delta-Al3Ni2 [P-3m1]; AM05; formation energy -0.6 eV/atom [observed: formation enthalpy = -282.4 kJ/mol (hexagonal, 298 K)]